With DFT (LDA), we obtain for a two-dimensional crystal of 1T-hafnium disulfide (2 monolayers) an orientationally averaged effective hole mass (harmonic average) of 0.241 m₀. Calculations on AgAuSn8 [P2/c, monoclinic] with rMS-RPBEl (remark: doubtful: it includes the strain energy of another functional's geometry) yield a formation energy per atom of -0.06 eV/atom. With DFT-PBEsol, we obtain for a W substitutional on Nb (WNb) (next to 8 Nb) in Nb3Rh [P4/mmm, tetragonal] (1/24 substitution) an energy of substitution of 0.20 eV. Calculations on a (110)-oriented surface of BeGeSb2 [I-42d, tetragonal] (film thickness 10.3 Å) with MS-B86bl (remark: doubtful: the gap is so narrow that the bands may be crossed or inverted) yield a calculated bandgap energy of 0.09 eV. Calculations on a Bi substitutional on Se (BiSe) (site 8 of 10) in Ta2Nb2MoSe10 [Cm, monoclinic] (1/30 substitution) with r2SCAN+D3(BJ) yield a lattice constant a of 5.907 Å, a cell length b of 3.411 Å, a unit-cell parameter c of 32.39 Å, a mean distance between the dopant and its 3 nearest neighbours of 3.097 Å and a relative variation of the volume per atom of 0.057 %. With DFT-r2SCAN, we obtain for Ca2PdCuP2 [Amm2] a mean atomic volume of 19.2 Å³/atom. With DFT-HSE06, we obtain for Cd3Zn2S2Te3 [R3m, rhombohedral] a calculated bandgap energy of 0.80 eV. With SOGGA, we obtain for ZnHgAs4 [F222, orthorhombic] a calculated bandgap energy of 0.00 eV.